We ran r2SCAN on Ba3Sc2TeO9 in No. 186 (remark: signs depend on the cell's orientation) and found that its r13 (electronic contribution) is 0.16 pm/V, its r51 (electronic contribution) is 0.16 pm/V and its r33 (electronic contribution) is 0.09 pm/V.
When Zn3Al2S6 in R3 is calculated with r2SCAN (remark: signs depend on the cell's orientation), the r33 (electronic contribution) is -0.74 pm/V, the r51 (electronic contribution) is 0.55 pm/V, the r13 (electronic contribution) is 0.56 pm/V, the r11 (electronic contribution) is 0.20 pm/V, the r41 (electronic contribution) is 0.00 pm/V and the r22 (electronic contribution) is 0.02 pm/V.
We ran r2SCAN and r2SCAN+rVV10 on SrBr2·6H2O in No. 150 (remark: signs depend on the cell's orientation) and found that its r11 (electronic contribution) is -0.21 pm/V and its r41 (electronic contribution) is 0.00 pm/V.
We ran r2SCAN on Hf7TiO16 in No. 1 (remark: signs depend on the cell's orientation) and found that its r32 (electronic contribution) is 0.72 pm/V, its r31 (electronic contribution) is -0.54 pm/V, its r62 (electronic contribution) is 0.82 pm/V, its r21 (electronic contribution) is 0.84 pm/V, its r11 (electronic contribution) is 0.36 pm/V and its r61 (electronic contribution) is -0.49 pm/V.
We ran r2SCAN on wurtz-stannite Ag2CdSiS4 (remark: signs depend on the cell's orientation) and found that its r33 (electronic contribution) is -1.80 pm/V, its r23 (electronic contribution) is 0.58 pm/V, its r51 (electronic contribution) is 0.39 pm/V, its r42 (electronic contribution) is 0.55 pm/V and its r13 (electronic contribution) is 0.41 pm/V.
When half-Heusler TaRhSn is calculated with r2SCAN (remark: signs depend on the cell's orientation), the r41 (electronic contribution) is -0.97 pm/V.
We ran r2SCAN and r2SCAN+rVV10 on BaS3 in No. 113 (remark: signs depend on the cell's orientation) and found that its r41 (electronic contribution) is 0.33 pm/V and its r63 (electronic contribution) is 0.29 pm/V.
When HfOSe in P213 is calculated with r2SCAN (remark: signs depend on the cell's orientation), the r41 (electronic contribution) is -1.84 pm/V.